Calculated properties

[DFT-HSE06] orthorhombic SrInSn₄(010) surface (space group Immm, No. 71), slab thickness = 10.5 Å (remark: doubtful): mean density of states in a window of roughly ±0.2 eV centred on EF = 0.369 states/eV per atom
[r²SCAN+SOC] trigonal MgLaNi₂P₂ (space group P3̄m1, No. 164), Li-on-Mg substitution, sublattice concentration 1/4: mean density of states in a window of roughly ±0.4 eV centred on EF = 0.460 states/eV per atom
[HLE17] trigonal SrRuFeO₆(112̄0) surface (space group P312, No. 149), slab thickness = 7.6 Å: largest atomic spin magnetic moment = 3.102 μB
[v2-sregTM] cubic MgVRuCo (space group F4̄3m, No. 216), neutral Ru vacancy, supercell size: 32 atoms (remark: doubtful: the average over energy may be far from the value at the Fermi level itself, and can even change the other way): mean density of states in a window of roughly ±0.4 eV centred on EF = 0.492 states/eV per atom
[DFT (LDA)] monoclinic Sn₅Ge₇ (space group P2, No. 3), neutral Ge vacancy (site 1 of 4), supercell size: 24 atoms: mean density of states in a window of roughly ±0.4 eV centred on EF = 0.293 states/eV per atom
[DFT-r2SCAN] tetragonal SrTaIr(100) surface (space group P4/nmm, No. 129), slab thickness = 6.8 Å: theoretical bandgap = 0.00 eV
[DFT-PBEsol] hexagonal FrNiBr₃ (space group P6₃/mmc, No. 194), neutral Br-on-Ni antisite, supercell size: 30 atoms (remark: doubtful): total magnetic moment per cell = 7 μB, largest atomic spin magnetic moment = 1.321 μB
[DFT-PBEsol] monoclinic Ag₉Cu (space group C2/m, No. 12) (remark: without LO-TO splitting): top zone-centre optical mode = 195 cm-1
[DFT (LDA)] Nb3B2 (space group P4/mbm) (remark: doubtful: it includes the strain energy of another functional's geometry): formation energy = -0.68 eV/atom
[DFT-r2SCAN] WSSe, Sb-on-W substitution (next to 4 S and 2 Se) in a sheet, with 8.33% antimony: height difference Δz between the highest and lowest atoms = 3.342 Å, average of the 6 shortest interatomic distances from the doping site = 2.677 Å, ΔA_atom/A_atom = 4.216 %
[AM05] LaPdCuSn2 (space group P21/m), (010) surface, 8.9 Å film: workfunction = 3.72 eV
[v2-sregTM] cubic MoAl(110) surface (space group Fd3̄m, No. 227), slab thickness = 8.7 Å: workfunction = 4.68 eV